- hydrogenated amorphous silicon carbide (SiC:H) with 42% H (modelled as Si40C44H60), one CO2 molecule, at one cell's lowest site, centred 2.15 Å from the nearest atom of the undisturbed glass, closest contact O to H 2.11 Å: r2SCAN+rVV10 (remark: not checked against measurements; the glass is a bond-switching model; for the intact gas, which may also react with the glass) E_sol (vs. free gas, < 0 if bound) 0.12 eV, zero-point energy (ZPE) contribution to the energy of solution 0.04 eV
- diamond cubic silicon, point defect Feᵢ, 1 × 10^20 defects per cm^3, each with charge +1 and 3 unpaired electrons, no phonon scattering by free carriers: r2SCAN + T-matrix and Boltzmann transport (remark: this method missed its lab check on dopants that give free carriers; leaves out scattering by the defect's spin or reorientation; rough, as its electronic state depends on the k-points) LTC at 300 K with the defect modelled as massless and altering only the interatomic force constants 122 W m-1 K-1
- monoclinic Hf₀.₅Zr₀.₅O₂, space group P21/c, doped with bismuth (18.8% of cation sites) and containing 4.69% compensating oxygen vacancies, zero pressure, one Hf₁₃Zr₁₃Bi₆O₆₁ SQS: r2SCAN+rVV10 (remark: not checked against measurements) relative energy (polar Pca2_1 phase = 0) 23.6 meV per formula unit
- the aqueous cleavage of the Ge-H bond of GeH(GeH3)2-H (a cluster model of germanium) by HF, 2 further explicit waters, etchant at 1 mol/L, direct path with no adduct: ωB97M-V/SMD//B3LYP-D4 (remark: this method missed its lab check; the change with temperature is unreliable; ωB97M-V's barriers for Ge and SiGe are far above those from measured etch rates) overall free-energy barrier ΔG‡ (80 °C, largest climb from the reactants or any earlier minimum) 163.1 kJ mol⁻¹, log10 of the Eyring rate constant per bond (s⁻¹) at 80 °C and 1 M etchant -11.3
- non-crystalline SiO₂ with 4.1 surface OH groups per square nanometer, reaction O-H* + Mo(cht)(CO)3 → O-Mo(CO)3(cht·H)* (Mo(cht)(CO)3 = tricarbonyl(cycloheptatriene)molybdenum) at a full inhibitor layer of butylphosphonic acid (bound by BuPO3H2 + OH* → PC4H10O3* + H2O; 3.4 per nm²), cell footprint 1.45 nm², gas pressure set to 10 Pa: transition-state theory on ωB97M-V//r2SCAN+rVV10 (remark: not checked against measurements; an unconfirmed saddle; one patch of a glass that a learned potential made; the slab has a lower form; with estimated vibrations) log k (base 10, k in s⁻¹) for the surface reaction from the adsorbed state at 250 °C -15.1
- gas-phase reaction Y(EtCp)3 + NH3 → Y(EtCp)2(NH2) + EtCpH: transition-state theory on PBE0-D3(BJ) (remark: not checked against measurements; the saddle lies below the separated products; the barrier from the reactants' complex may be much higher) log10(k_obs/s⁻¹) under pseudo-first-order conditions, 100 Pa co-reactant, 200 °C -3.6, log10(k_obs/s⁻¹) under pseudo-first-order conditions, 100 Pa co-reactant, 300 °C -2.6, log10(k_obs/s⁻¹) under pseudo-first-order conditions, 100 Pa co-reactant, 400 °C -1.9
- amorphous gallium zinc oxide with an atomic Ga:Zn ratio of 2:1, O atom (bonded to 2 Ga and 1 Zn; 3.01 Å from the defect) at an O vacancy (charge 0; the missing O was bonded to 3 Ga; nearest metals Ga at 1.6 Å, Ga at 1.7 Å, Ga at 2.4 Å, Ga at 2.8 Å and Zn at 3.1 Å): r²SCAN (remark: not checked against measurements; a learned potential made the glass; includes a lasting rearrangement of the glass; with the core hole its sign may differ) O 1s binding energy shift in the initial-state approximation, relative to the O mean in the pristine film -0.56 eV, defect-induced initial-state shift in the O 1s binding energy of the same atom -0.16 eV
- gaseous OsF5⁺, triplet, cation of: osmium pentafluoride: PBE0-D3(BJ)//ωB97X-D3(BJ) (remark: the singlet is spin-contaminated, so the true gap is probably about twice this) singlet energy relative to the triplet (without ZPE) 0.31 eV